a-SiO₂ (4.1 OH/nm²), reaction O-H* + MoCl5 → O-MoCl4* + HCl, 1.45 nm² surface unit cell; r2SCAN+rVV10 (remark: one patch of a glass that a learned potential made; the slab has a lower form); length of the new Mo-O bond in the product 1.93 Å